First-principles data

According to PET-OMat-S (machine-learned potential), cubic TaFe (Pm3̄m) has a ΔE_mix vs. Im3̄m Ta and Im3̄m Fe of -159.7 meV per atom.